[DFT (r2SCAN)] As2 Pt2 Sr1 [P2₁/c], (010) surface plane, 6.7 Å film: average nearest-neighbor distance = 2.613 Å, geometric slab thickness excluding atomic radii = 4.846 Å, shortest interatomic distance = 2.429 Å
[hybrid DFT (HSE06)] Br6 Cs2 Ta1 [P3̄m1], (0001) surface plane, 6.3 Å film: electronic DOS in a window of about ±0.2 eV centered on the Fermi energy = 0.918 states/eV per atom
[DFT (r2SCAN)] Al1 Ga5 N1 P5 [Pm], substitutional Cd on the Ga site (site 4 of 5), 1 in 10: lattice parameter along the a axis = 5.320 Å, b-axis lattice constant = 3.716 Å, unit-cell parameter c = 11.47 Å, average bond length at the dopant site (4 nearest neighbors) = 2.516 Å, relative variation of the volume per atom = 1.493 %
[PET-OMat-S (machine-learned potential)] As1 Mn1 O8 Y2 [I4̄m2], (100) surface plane, 10.6 Å film: γ_surf = 0.48 J/m2
[vdW-DF3-opt1] Mo2 Ta1 W3 [P4/mmm]: electronic DOS in a window of about ±0.4 eV centered on the Fermi energy = 0.469 states/eV per atom
[r2SCAN+rVV10] Mg1 Pb7 Se8 [P1̄], neutral Cu interstitial defect, 32-atom cell: calculated widest band gap in the vicinity of the Fermi level = 0.780 eV, calculated E_LUMO − E_HOMO = 0.000 eV
[DFT (r2SCAN)] ZrPdSi [P-62m], (10-10) surface, 11.4 Å film: calculated E_g = 0.00 eV
[PBEsol+DMFT] Br2 Mn1 [P6₃mc], ultrathin sheet, 1 layer: largest long-lived d-shell local moment in the paramagnetic state = 4.869 μB, largest instantaneous d-shell moment m_inst = 4.882 μB